First-principles data

Within r2SCAN+rVV10, CO on Se's site in free-standing monolayer 2H-MoSe2 (remark: such values missed their lab check) is found to have a (+1/0) CTL above the VBM of -0.20 eV, a (+1/0) CTL below the CBM of 1.77 eV, a (+1/0) charge transition level relative to the vacuum level of -5.78 eV, a (0/-1) CTL above the VBM of 1.01 eV, a (0/-1) CTL below the CBM of 0.56 eV and a (0/-1) charge transition level relative to the vacuum level of -4.57 eV.
Interstitial Zn in cubic Y2O3 (space group Ia-3) was studied in hybrid DFT (HSE06) (remark: a lower state may be missing; a charge may not be stable; the host's gap may be too narrow; this method missed its lab check), where its (0/-1) CTL above the VBM equals 4.92 eV and its (0/-1) CTL below the CBM equals 0.73 eV.
Mo_Hf point defect in suspended monolayer 1T-HfS2 was studied in rev-vdW-DF2 (remark: such values missed their lab check), where its (0/-1) CTL above the VBM equals 0.65 eV, its (0/-1) CTL below the CBM equals 0.58 eV and its (0/-1) charge transition level relative to the vacuum level equals -5.87 eV.
Within hybrid DFT (HSE06), B_{O} in α-quartz germanium dioxide (space group P3121) (remark: the host's gap may be too narrow) is found to have a (+3/+1) CTL above the VBM of 2.84 eV, a (+3/+1) CTL below the CBM of 3.00 eV, a (+1/-1) CTL above the VBM of 4.45 eV and a (+1/-1) CTL below the CBM of 1.39 eV.
N_{i} in cubic aluminum antimonide (space group F-43m) was studied in DD-RSH-CAM (remark: a lower state may be missing; spin-orbit coupling matters here, and is left out; this method missed its lab check), where its (0/-1) CTL above the VBM equals 0.78 eV, its (0/-1) CTL below the CBM equals 1.01 eV, its (-1/-3) CTL above the VBM equals 1.07 eV and its (-1/-3) CTL below the CBM equals 0.72 eV.
Sn_{Y} in rhombohedral yttrium oxyfluoride was studied in hybrid DFT (HSE06) (remark: the host's gap may be too narrow; this method missed its lab check), where its (+1/-1) CTL above the VBM equals 3.67 eV and its (+1/-1) CTL below the CBM equals 2.96 eV.
Within hybrid DFT (HSE06), B on C's site in 4H-SiC (space group P63mc) (in its lowest form at each charge) (remark: not checked against measurements) is found to have a (0/-1) CTL above the VBM of 0.67 eV, a pressure coefficient of the (0/-1) charge transition level with respect to the valence band edge of 3 meV/GPa and a shift per unit pressure of the (0/-1) trap depth measured from the conduction band edge, EC − ET of -1 meV/GPa. When SiC (4H, P63mc) is measured, the defect level above the valence band is 300 meV (for B, acceptor, shallowest site).
substitutional defect C_O in an unsupported BiOCl sheet one monolayer thick was studied in hybrid DFT (HSE06) (remark: one charge is never the lowest in HSE06 (negative U); such values missed their lab check), where its (0/-1) CTL above the VBM equals 2.12 eV, its (0/-1) CTL below the CBM equals 1.65 eV, its (0/-1) charge transition level relative to the vacuum level equals -6.05 eV, its (-1/-2) CTL above the VBM equals 1.75 eV, its (-1/-2) CTL below the CBM equals 2.02 eV and its (-1/-2) charge transition level relative to the vacuum level equals -6.43 eV.
Within hybrid DFT (HSE06), a single indium atom adsorbed on a suspended InSe monolayer (remark: a shallow level, mostly set by the cell's size; depends on the cell's size; such values missed their lab check) is found to have a (+1/0) CTL above the VBM of 1.90 eV, a (+1/0) CTL below the CBM of 0.37 eV and a (+1/0) charge transition level relative to the vacuum level of -4.54 eV.
S_{O} in monoclinic IGZO (space group P2/m) (ordered-cation cell, O site, neighbours 1 Ga + 3 In, d_avg = 2.15 Å, M = 0 μB (q = +6), M = 1 μB (q = +5), metastable at q = +6) was studied in DD-r2SCAN (remark: it has rearranged away from the named sites; the same atoms are lower as another defect; one charge is never the lowest (negative U); an unsure charge correction), where its (+6/+5) CTL above the VBM equals 1.91 eV and its (+6/+5) CTL below the CBM equals 2.18 eV.
an interstitial Sb atom in organosilicate glass (SiCOH) with CH3:Si = 1:1 (mean over the most stable site of each cell) was studied in HSE06 on r2SCAN geometries (remark: not checked against measurements; the glass is a bond-switching model), where its (+2/+1) CTL above the VBM equals 0.79 eV, its (+1/0) CTL above the VBM equals 2.77 eV and its (0/-1) CTL above the VBM equals 5.08 eV.
Ir_{i} in β-silicon nitride (spin-polarized, total moment 0 μB at charge state +3 and 1 μB at charge state +2) was studied in HISS (remark: this method missed its lab check), where its (+3/+2) CTL above the VBM equals 0.87 eV and its (+3/+2) CTL below the CBM equals 5.76 eV.
Y_{Si} in hafnon (hafnium silicate) was studied in G0W0@r2SCAN + r2SCAN relaxation energies (remark: the carriers may be the host's own; a charge may not be stable; less sure for a partly filled d or f shell; the host's gap may be too narrow; the carriers probably lie mostly on the host's atoms; not converged with the cell's size; not checked against measurements), where its (+3/+2) CTL above the VBM equals 0.74 eV.
the Zr adatom defect in free-standing monolayer MoS2 (2H phase) was studied in r2SCAN+rVV10 + spin-orbit coupling (remark: the same atoms are lower as another defect; such values missed their lab check), where its (+1/0) CTL above the VBM equals 0.99 eV, its (+1/0) CTL below the CBM equals 0.74 eV, its (+1/0) charge transition level relative to the vacuum level equals -5.13 eV, its (0/-1) CTL above the VBM equals 2.04 eV, its (0/-1) CTL below the CBM equals -0.31 eV and its (0/-1) charge transition level relative to the vacuum level equals -4.08 eV.
Within DD-r2SCAN, Te_{O} in monoclinic zirconia (lowest-energy structure taken separately for each charge) (remark: not checked against measurements) is found to have a (0/-1) CTL above the VBM of 5.36 eV, a pressure coefficient of the (0/-1) charge transition level with respect to the valence band edge of 21 meV/GPa and a shift per unit pressure of the (0/-1) trap depth measured from the conduction band edge, EC − ET of -19 meV/GPa.
Within DD-RSH-CAM, Rh_{Hf} in monoclinic hafnium oxide (remark: less sure for a partly filled d or f shell) is found to have a (-2/-3) CTL above the VBM of 5.28 eV and a (-2/-3) CTL below the CBM of 1.51 eV.
Li_{Mg} in magnesium aluminate spinel (space group Fd-3m) was studied in DD-RSH-CAM (remark: a lower state may be missing; the host's gap may be too wide; this method missed its lab check), where its (0/-1) CTL above the VBM equals 2.58 eV and its (0/-1) CTL below the CBM equals 6.66 eV.
an extra Ga atom in hydrogenated amorphous carbon (a-C:H) with 36% H (mean over cells' lowest sites) was studied in HSE06 on r2SCAN geometries (remark: not checked against measurements; the glass is a bond-switching model; charge or spin leaves the guest in some cells), where its (+1/0) CTL above the VBM equals 0.92 eV.
Within r2SCAN+rVV10 on r2SCAN geometries, an added Bi atom in a-Si3N4 (mean over the most stable site of each cell) (remark: not checked against measurements; a learned potential made the glass; the guest binds to a flaw of the glass in some cells) is found to have a (+3/+2) CTL above the VBM of 0.92 eV, a (+2/+1) CTL above the VBM of 1.09 eV and a (+1/-1) CTL above the VBM of 1.94 eV.
Mo_i in a-SiOCN:H (11% H) (mean over the most stable site of each cell) was studied in DFT (r2SCAN) (remark: not checked against measurements; the glass is a bond-switching model; inside a band), where its (+3/+2) CTL above the VBM equals -0.26 eV.
Within DD-r2SCAN, Se on O's site in alpha-quartz SiO2 (space group P3221) (net spin 2 μB at charge +2 and 1 μB at charge +1, in a metastable form at charge +2) is found to have a (+2/+1) CTL above the VBM of 2.67 eV and a (+2/+1) CTL below the CBM of 7.92 eV.
Within DD-RSH-CAM, Ge_{La} in hexagonal lanthanum oxide (remark: r2SCAN misplaces the host's 4f levels; the host's gap may be too wide; this method missed its lab check) is found to have a (+1/-1) CTL above the VBM of 4.23 eV and a (+1/-1) CTL below the CBM of 2.05 eV.
Interstitial Co in zinc-blende AlAs (space group F-43m) was studied in hybrid DFT (HSE06) (remark: a lower state may be missing; less sure for a partly filled d or f shell; this method missed its lab check), where its (+1/0) CTL above the VBM equals 2.05 eV and its (+1/0) CTL below the CBM equals 0.04 eV.
O on Sb's site in free-standing monolayer antimonene (buckled honeycomb) was studied in r2SCAN+rVV10 (remark: such values missed their lab check), where its (+1/0) CTL above the VBM equals -0.14 eV, its (+1/0) CTL below the CBM equals 1.64 eV, its (+1/0) charge transition level relative to the vacuum level equals -5.21 eV, its (0/-1) CTL above the VBM equals 1.13 eV, its (0/-1) CTL below the CBM equals 0.37 eV and its (0/-1) charge transition level relative to the vacuum level equals -3.94 eV.
Co_{i} in wurtzite beryllium oxide (space group P63mc) was studied in r2SCAN with HSE06 band edges (remark: a lower state may be missing; less sure for a partly filled d or f shell; the host's gap may be too narrow), where its (+1/0) CTL above the VBM equals 6.50 eV, its (+1/0) CTL below the CBM equals 3.07 eV, its (0/-1) CTL above the VBM equals 7.05 eV and its (0/-1) CTL below the CBM equals 2.51 eV.
Within hybrid DFT (HSE06), Pd_{i} in β-gallium oxide (space group C2/m) (remark: a lower state may be missing; less sure for a partly filled d or f shell; the host's gap may be too narrow; this method missed its lab check) is found to have a (+4/+2) CTL above the VBM of 1.18 eV, a (+4/+2) CTL below the CBM of 3.05 eV, a (+2/+1) CTL above the VBM of 2.08 eV, a (+2/+1) CTL below the CBM of 2.14 eV, a (+1/0) CTL above the VBM of 2.81 eV and a (+1/0) CTL below the CBM of 1.41 eV.
Within DD-RSH-CAM + a hydrogenic model with r2SCAN's band mass, K_{i} in alpha-tin monoxide (remark: an unsure finite-size correction; a lower state may be missing; the host's gap may be too wide; this method missed its lab check) is found to have a (+1/0) CTL above the VBM of 0.49 eV and a (+1/0) CTL below the CBM of 0.01 eV.
Within DD-r2SCAN, Mn_{Si} in diamond cubic silicon (space group Fd-3m) (spin-polarized, total moment 2 μB at charge state +1 and 3 μB at charge state 0) (remark: may be a broken-symmetry spin state) is found to have a (+1/0) CTL above the VBM of 0.27 eV and a (+1/0) CTL below the CBM of 0.88 eV. When Si (Fd-3m) is measured, the defect level above the valence band is 0.34 eV (for Mn, donor 0/+, substitutional) and the defect level below the conduction band is 0.43 eV (for Mn, donor).
Within r2SCAN with HSE06 band edges, Si_{F} in cubic calcium fluoride (space group Fm-3m) (remark: a charge may not be stable; the host's gap may be too narrow) is found to have a (+1/0) CTL above the VBM of 6.70 eV, a (+1/0) CTL below the CBM of 2.75 eV, a (0/-1) CTL above the VBM of 6.75 eV and a (0/-1) CTL below the CBM of 2.69 eV.
N on Se's site beside N on Se's site in the same plane in free-standing monolayer 2H-WSe2 was studied in hybrid DFT (HSE06) (remark: such values missed their lab check), where its (0/-1) CTL above the VBM equals 0.97 eV, its (0/-1) CTL below the CBM equals 1.10 eV, its (0/-1) charge transition level relative to the vacuum level equals -4.50 eV, its (-1/-2) CTL above the VBM equals 1.91 eV, its (-1/-2) CTL below the CBM equals 0.17 eV and its (-1/-2) charge transition level relative to the vacuum level equals -3.57 eV.
Within r2SCAN with HSE06 band edges, Co on Mg's site in MgO (space group Fm-3m) (remark: less sure for a partly filled d or f shell; the host's gap may be too narrow; this method missed its lab check) is found to have a (+2/+1) CTL above the VBM of 0.70 eV, a (+2/+1) CTL below the CBM of 5.84 eV, a (+1/0) CTL above the VBM of 2.47 eV, a (+1/0) CTL below the CBM of 4.07 eV, a (0/-1) CTL above the VBM of 4.84 eV and a (0/-1) CTL below the CBM of 1.70 eV.
Within r2SCAN+rVV10 + spin-orbit coupling, Ru_Pt point defect in suspended monolayer 1T-PtSe2 (remark: such values missed their lab check) is found to have a (+1/0) CTL above the VBM of -0.24 eV, a (+1/0) CTL below the CBM of 1.64 eV, a (+1/0) charge transition level relative to the vacuum level of -5.99 eV, a (0/-1) CTL above the VBM of 0.78 eV, a (0/-1) CTL below the CBM of 0.61 eV and a (0/-1) charge transition level relative to the vacuum level of -4.97 eV.